First-principles data

Within DFT (PBEsol), Mg2Be3SSe4 in R3m is found to have a volume of 20 Å³/atom.
Fe11Si in Cmmm (at 9 GPa) was studied in PBEsol+DMFT, where its theoretical Eg equals 0.0 eV.
Pd5SnGe in P4/mmm was studied in DFT (PBEsol), where its volume equals 16 Å³/atom.
Within DFT (r2SCAN), In3Al2PSb4 in Cm is found to have a theoretical Eg of 0.6 eV.
C8H8N4O2 in P21/c (at 1 GPa) was studied in HSE06+D3, where its theoretical Eg equals 5.6 eV.
Sc4TiAsTe2 in P2/m was studied in DFT (r2SCAN) (remark: not the ground state), where its theoretical Eg equals 0.0 eV.
La5Ag2Sn in I4/mcm was studied in DFT (PBEsol), where its elastic stiffness c33 equals 60.10 GPa, its elastic stiffness c44 equals 17.55 GPa, its νH equals 0.342, its longitudinal sound speed in the polycrystalline material equals 3.036 km/s, its speed of sound (shear waves, polycrystal) equals 1.488 km/s and its Debye temperature ΘD from the average sound velocity equals 161.1 K.
Within PBEsol+DMFT, CuPtCo2O4 in P2/c is found to have a max. long-lived d moment (PM state) of 0.038 μ_B, a largest instantaneous d-shell magnetic moment of 1.047 μ_B and a m*/m_band of 1.033.
Na2InBiCl6 in R3 was studied in PET-OMat-S (machine-learned potential), where its ΔEf equals -1.5 eV/atom.
Within DFT (LDA), BaSb5O8 in P4/m (remark: doubtful: it includes the strain energy of another functional's geometry) is found to have a ΔEf of -1.5 eV/atom.
Within DFT (r2SCAN), La2Ru3CoAl4 in P-4m2 is found to have a volume of 19 Å³/atom.
HgAl8 in I4/mmm was studied in SG4, where its volume equals 17 Å³/atom.